Calculated properties

## Ir/Ir(111), single adatom at a B-type step with alternating Ir and Zn edge atoms
transition-state theory on r2SCAN+rVV10 results
remark: this method missed its lab check on barriers; the adatom is metastable, as it's lower once it enters or rearranges the surface; the added element's arrangement is assumed; the prefactor is assumed, and may be tenfold off
single-path rate of adatom descent at the step via atomic exchange at 25 °C: 16000 s⁻¹
single-path rate of adatom descent at the step via atomic exchange at 100 °C: 680000 s⁻¹
single-path rate of adatom descent at the step via atomic exchange at 250 °C: 5.1e+07 s⁻¹
single-path rate of adatom descent at the step via atomic exchange at 400 °C: 5.6e+08 s⁻¹

## individual Au adatom at the Zr(0001) B-step with triangular microfacets
transition-state theory on r2SCAN+rVV10 with PBEsol's prefactor results
remark: this method missed its lab check on barriers; the slab's magnetism may be an artefact; the prefactor is assumed, and may be tenfold off
single-path rate of adatom descent at the step via atomic exchange at 25 °C: 57000 s⁻¹
single-path rate of adatom descent at the step via atomic exchange at 100 °C: 1.7e+06 s⁻¹
single-path rate of adatom descent at the step via atomic exchange at 250 °C: 8.4e+07 s⁻¹
single-path rate of adatom descent at the step via atomic exchange at 400 °C: 7.2e+08 s⁻¹